BaInTaO5 (space group C2/c)
functional: PBEsol
remark: without LO-TO splitting
highest zone-center phonon: 855 cm-1

MnAl (space group P4/mmm), (101) surface, 12.8 Å film
functional: HSE06
magnetic moment: 1.72 μB/atom

Rb2TeCl2Br4 (space group I4/m), Sb-on-Te substitution (SbTe), 1/4 substitution
functional: PBEsol
lattice constant a: 7.490 Å
lattice constant c: 10.47 Å
mean distance from the doped site to its 6 nearest neighbours: 2.628 Å
change in volume per atom: -0.433 %

TaPtZn2 (space group P4mm), (110) facet, 4.0 Å slab
functional: HSE03+SOC
work function: 4.40 eV

InGa2N2As (space group P3m1), neutral As monovacancy (VAs), simulation box of 24 atoms
functional: optB88-vdW
density of states within about 0.4 eV of the Fermi level: 0.217 states/eV per atom

SrAu3Zn2 (space group P6/mmm), Li-on-Zn substitution (LiZn), dopant: Li, 25%
functional: BEEF-vdW
remark: doubtful
density of states within about 0.4 eV of the Fermi level: 0.366 states/eV per atom

CsCeS2 (space group R-3m)
functional: PBEsol
computed band gap: 0.00 eV

HfZrAg (space group P4/nmm)
functional: PBEsol
volume: 20.1 Å³/atom